We ran PET-OMAD-S (machine-learned potential) on Pd₂GeSi (space group #31) (-2% biaxial strain in the (010) plane) and found that its energy relative to the unstrained cell is 6.792 meV/atom and its mean in-plane stress, positive in tension is -3.713 GPa.
When diamond cubic elemental silicon is calculated with DFT-LDA (remark: without LO-TO splitting), the highest zone-center phonon frequency is 514 cm-1. Measurements on it find a highest zone-centre phonon of 520.2 cm⁻¹ (diamond, single crystal, 298 K, Raman scattering).
We ran PET-OMAD-S (machine-learned potential) on NiPtAg₆Cu₈ (space group #6) (+2.4% biaxial strain in the (010) plane) and found that its energy relative to the unstrained cell is 10.96 meV/atom and its mean in-plane stress, positive in tension is 5.251 GPa.
We ran PET-MAD-S 1.6 (machine-learned potential) on Ge₅Si (space group #156) (-2% biaxial strain in the (0001) plane) and found that its lowest optical phonon at the zone centre (negative if imaginary) is 58.92 cm⁻¹.